Computed values

| Crystal | Symmetry | Method | Remark | Result | experimental value |
|---|---|---|---|---|---|
| Pm-3m FeRh(110) on top of F-43m ZnTe(110) | - | r2SCAN+rVV10 | this method failed a lab check: work of separation | work of interfacial separation 1.59 J m⁻² | - |
| Fm-3m BaF2(111)/R-3c Ga2O3(0001) heterostructure | - | r2SCAN+rVV10 with HSE06 band edges | - | E_v(film) - E_v(substrate) -2.38 eV; E_c(film) - E_c(substrate) 1.82 eV | - |
| R-3m NaScO2(0001) on top of P6_3mc Al4SiC4(10-10) | - | r2SCAN+rVV10 | - | work of interfacial separation 0.887 J m⁻²; shortest distance across the interface 1.81 angstrom; interface dipole -3.24 eV | - |
| Pm-3m ScRh3(110) on top of F-43m BeS(110) | - | r2SCAN+rVV10 | this method failed a lab check: work of separation | work of interfacial separation 1.81 J m⁻² | - |
| TaB (tantalum monoboride) | Cmcm | r2SCAN | - | formation energy from the elements -0.88 eV atom⁻¹ | - |
| P6_3/mmc MoSe2(0001)/P6_3/mmc WSe2(0001) heterostructure, fit 2 | - | r2SCAN+rVV10 with HSE06 band edges | - | E_v(film) - E_v(substrate) -0.235 eV; E_c(film) - E_c(substrate) -0.250 eV | the interface of WSe2 with MoSe2: valence band offset = 300 meV (WSe2's edge is the higher, monolayer heterobilayer, valence band edge at K, sub-micrometer ARPES) |
| α-FeSi2 on Si(111) | - | r2SCAN with HSE06 band edges | - | φ_Bn 0.685 eV; φ_Bp 0.434 eV | FeSi2 on Si: Schottky barrier for electrons = 0.83 eV ((111) face, n-type Si, tetragonal alpha-FeSi2, probably inhomogeneous contact, Richardson plot) |
| Fm-3m Al(110) on top of P-3m1 ZrTe2(0001) | - | r2SCAN+rVV10 | - | work of interfacial separation 0.588 J m⁻²; shortest distance across the interface 2.77 angstrom; ΔΦ (film relative to the substrate) -0.888 eV | - |
| Fm-3m TiC(100) on top of Imma Zn2SnO4(001) [spinel (100)] | - | r2SCAN+rVV10 | - | shortest distance across the interface 2.19 angstrom | - |
| Pt3Rh in contact with amorphous HfO2 | - | r2SCAN | a learned potential made the glass | Φ_m of the separated electrode 5.21 eV; unrelaxed interfacial separation energy per unit area 1.62 J m⁻² | - |
| Fm-3m NaCl(100) on top of I4/mmm BaO2(001), fit 2 | - | r2SCAN+rVV10 | - | work of interfacial separation 0.292 J m⁻²; shortest distance across the interface 2.41 angstrom; interface dipole 0.211 eV | - |
| Fm-3m Ar(110)/Cmc2_1 Si2N2O(110) heterostructure | - | r2SCAN+rVV10 with HSE06 band edges | - | E_v(film) - E_v(substrate) -3.12 eV; E_c(film) - E_c(substrate) 0.644 eV | - |
| P6_3mc InN(11-20) on top of P-4m2 InGaAs2(001) [zincblende (100)] | - | r2SCAN+rVV10 | - | work of interfacial separation 1.58 J m⁻²; shortest distance across the interface 1.90 angstrom; interface dipole 0.221 eV | - |
| ML WSSe (S side down) on a Mg(0001) electrode | - | r2SCAN+rVV10 with HSE06 band edges | this method failed a lab check: a barrier's change between two contacts, against spectra | φ_Bn 0.339 eV; φ_Bp 1.59 eV | - |
| Fm-3m Au(111) on R-3 CaSnF6(01-12) | - | r2SCAN+rVV10 | - | shortest distance across the interface 2.67 angstrom; interface dipole -0.324 eV | - |
| amorphous Zr0.6Al0.4O1.8 on 4H-SiC | - | r2SCAN with hybrid band edges | a learned potential made the glass; this method failed a lab check: barrier for electrons | conduction band offset (insulator minus the semiconductor) 0.502 eV | - |